Simulation summary

r2SCAN+rVV10 run on Hf6NiSb2 (P-62m) finished: net magnetic moment = 0.00 μB per atom
r2SCANh run on monoclinic SnZn₇Ca₈O₁₆ (Cm) finished: net magnetic moment = 0.00 μB per atom
HSE run on triclinic TeSO₅ (P1̄) finished: calculated least direct gap = 4.91 eV, calculated band gap with spin-orbit coupling = 4.59 eV
r2SCAN+rVV10 run on Ag2SiTe3 (Imm2) finished: volume = 29.9 Å³ per atom
r2SCAN+U run on triclinic VNiBiO₅ (P1̄) finished: bulk modulus = 68 GPa
r²SCAN run on (121)-oriented tetragonal IrCo₄ surface (I4/m) (remark: on (121), O next to Co, H to Ir) finished: energy of H2O's fragments side by side in r2SCAN = -0.96 eV
r²SCAN run on GdTaO4 (I41/a) finished: lowest optical vibration at Γ = 75 cm⁻¹
r2SCAN+rVV10 run on (100)-oriented orthorhombic CuBi₂KS₄ surface (Cmc2₁) finished: surface energy = 0.52 J/m²
QSGW with the vertex run on Sr3Ga2As4 (C2/c) finished: band gap by QSGW with the vertex = 1.76 eV, least direct gap by QSGW with the vertex = 1.86 eV
r²SCAN run on Mn5Ga (Cmmm) finished: density = 6.49 g/cm³, energy above competing phases = 10 meV/atom, cohesive energy = 3.26 eV/atom, states at Fermi level = 0.51 per eV per atom
r²SCAN run on tetragonal Ba₄As₂Se (I4̄2d), no spin finished: density = 5.20 g/cm³, cohesive energy = 4.02 eV/atom
r²SCAN run on monoclinic strontium aluminate (SrAl₂O₄) (P2₁/c) finished: depth of the self-trapped hole's level = 3.13 eV, hole self-trapping energy = 1.301 eV